## hexagonal AgAl2CuO4 [P-6m2, #187]
DFT-PBEsol results
heat of formation: -2.11 eV/atom

## monoclinic Ba2SiO4 (barium orthosilicate) [P2_1/m, #11], -3.6% (100) biaxial strain, out-of-plane dimension fixed
hybrid DFT (HSE06) results
calculated E_gap: 6.46 eV

## full-Heusler Co2MnSi, under biaxial strain of -1% in the (111) plane
hybrid DFT (HSE06) results
electronic density of states near the Fermi level (within about 0.2 eV): 0.193 states/eV per atom
spin polarization near the Fermi level: 74.09 %
maximum atom-resolved spin moment: 3.409 μ_B
experimental value: unstrained Co2MnSi (Heusler, Fm-3m): ordered moment 3.57 μB (for Mn)

## rhombohedral barium bismuthate, -2% axial strain in the [0001] direction
DFT (r2SCAN) results
E_strain: 2.989 meV/atom
uniaxial stress (+ tensile, − compressive): -2.705 GPa